[r²SCAN ΔSCF] low-density a-InGaZnO4 model with ρ = 5.53 g·cm⁻³, Ga atom (with a share of the trapped electrons; neighbours O at 1.87, 1.91, 2.09 and 2.10 Å; nearest metal Zn at 2.50 Å; 1.81 Å from the defect) at an O vacancy (charge 0; the missing O was bonded to 1 Ga and 3 Zn; nearest metals Zn at 1.7 Å, Ga at 1.8 Å, Zn at 2.2 Å, Zn at 3.3 Å and Zn at 3.5 Å) (remark: not checked against measurements; a learned potential made the glass): Ga 2p core-level binding energy shift relative to the Ga average in the defect-free film = -0.71 eV
[HSE06 ΔSCF on r²SCAN geometries] non-crystalline In–Ga–Zn oxide with [In]:[Ga]:[Zn] = 1:1:2, Ga atom (neighbours O at 1.81, 1.83 and 1.84 Å; H at 1.65 Å; nearest metal Zn at 2.91 Å; 1.65 Å from the defect) at an O vacancy holding one H (charge -1; as H on metal; the missing O was bonded to 1 In, 1 Ga and 2 Zn; nearest metals Zn at 2.0 Å, Ga at 2.0 Å, In at 2.1 Å, Zn at 2.3 Å and Zn at 3.4 Å) (remark: not checked against measurements; a learned potential made the glass; it may ionize in a larger cell; metals trap two of the electrons, and in HSE06 such forms are almost never as stable as charge +1; without the cell's charged background, about 0.2 eV higher per unit of positive charge): Ga 2p core-level binding energy shift relative to the Ga average in the defect-free film = -0.22 eV
[PBEsol ΔSCF on r²SCAN geometries] β-Ga2O3 (C2/m), S on O's site next to interstitial H, charge +1, on the O site with 3 Ga at 1.84 to 1.94 Å, atom: Ga with 3 O at 1.81 to 1.86 Å and 1 S at 2.19 Å, 2.2 Å from the defect (remark: such values missed their lab check, which had only other elements): Ga 2p BE shift referenced to the same crystallographic site in the pristine host = 0.41 eV, Ga 2p BE shift referenced to the mean over Ga sites in the pristine host = 0.48 eV
[HSE06 ΔSCF on r²SCAN geometries] amorphous In-Ga-Zn oxide (In:Ga:Zn = 2:3:1), Ga atom (with a share of the trapped electrons; neighbours O at 1.88, 1.98 and 2.01 Å; nearest metal In at 2.75 Å; 2.5 Å from the defect) at interstitial H (charge -1; as a hydroxyl; nearest metals Ga at 2.5 Å, Ga at 2.7 Å, In at 2.8 Å, In at 3.0 Å and Ga at 3.2 Å) (remark: not checked against measurements; a learned potential made the glass; it may ionize in a larger cell; metals trap two of the electrons, and in HSE06 such forms are almost never as stable as charge +1; without the cell's charged background, about 0.2 eV higher per unit of positive charge): Ga 2p core-level binding energy shift relative to the Ga average in the defect-free film = -0.74 eV
[HSE06 ΔSCF on r²SCAN geometries] a-Ga-Zn-O (cation ratio Ga:Zn = 1:1), Ga atom (neighbours O at 1.84, 1.86, 1.89 and 1.97 Å; nearest metal Zn at 3.02 Å; 2.04 Å from the defect) at an O vacancy (charge +2; the missing O was bonded to 2 Ga and 1 Zn; nearest metals Ga at 1.9 Å, Ga at 2.0 Å, Zn at 2.2 Å, Zn at 3.1 Å and Ga at 3.2 Å) (remark: not checked against measurements; a learned potential made the glass; without the cell's charged background, about 0.2 eV higher per unit of positive charge): Ga 2p core-level binding energy shift relative to the Ga average in the defect-free film = 0.85 eV
[r²SCAN ΔSCF] non-crystalline In–Ga–Zn oxide with [In]:[Ga]:[Zn] = 2:2:1, Ga atom (neighbours O at 1.79, 1.87, 1.88 and 2.00 Å; nearest metal Ga at 2.84 Å; 3.25 Å from the defect) at interstitial H (charge +1; as a hydroxyl; nearest metals Ga at 2.3 Å, Zn at 2.5 Å, Zn at 2.9 Å, In at 3.0 Å and In at 3.1 Å) (remark: not checked against measurements; a learned potential made the glass; without the cell's charged background, about 0.2 eV higher per unit of positive charge): Ga 2p core-level binding energy shift relative to the Ga average in the defect-free film = 0.18 eV
[r²SCAN ΔSCF] GaAs, N_As–H_i complex, charge +1, atom: Ga with 1 N at 2.07 Å and 3 As at 2.44 to 2.51 Å, 2.1 Å from the defect (remark: such values missed their lab check, which had only other elements; one k-point can split like atoms by about 0.3 eV): Ga 2p core-level shift relative to the perfect crystal = 0.52 eV, initial-state component of the gallium 2p XPS chemical shift, referenced to the defect-free host = 0.37 eV, final-state contribution to the Ga 2p core-level shift relative to the perfect crystal = 0.15 eV
[r²SCAN ΔSCF on HSE06 geometries] SiO2-covered GaN(1-100), Ga atom (bonded to 1 H at 1.52 Å and 3 N at 1.97 to 1.99 Å; 0.7 Å into the GaN from the interface) in a stack (remark: atoms' shifts narrowly missed their lab check; one small model of the interface): Ga 2p core-level shift with respect to the mean binding energy in the GaN interior = -0.36 eV
[LAK ΔSCF on r²SCAN geometries] amorphous In-Ga-Zn oxide (In:Ga:Zn = 1:3:6), Ga atom (neighbours O at 1.82, 1.84 and 1.85 Å; H at 1.70 Å; nearest metal Zn at 2.95 Å; 1.7 Å from the defect) at an O vacancy holding one H (charge +1; as H on metal; the missing O was bonded to 1 In, 1 Ga and 2 Zn; nearest metals Ga at 1.9 Å, Zn at 2.0 Å, Zn at 2.4 Å, In at 2.8 Å and Zn at 3.6 Å) (remark: not checked against measurements; a learned potential made the glass; without the cell's charged background, about 0.2 eV higher per unit of positive charge): Ga 2p core-level binding energy shift relative to the Ga average in the defect-free film = 0.41 eV